DFT results

Calculations on calcium in ruthenium with r²SCAN yield a SFE change per unit solute content of -51.676 mJ/m² per at.%, a stacking fault energy (SFE) of the pure host of 702.062 mJ/m² and an excess volume per solute atom of 8.000 Å^3.
Calculations on manganese in ruthenium with r²SCAN yield a SFE change per unit solute content of -16.922 mJ/m² per at.%, a stacking fault energy (SFE) of the pure host of 702.062 mJ/m² and an excess volume per solute atom of -0.352 Å^3.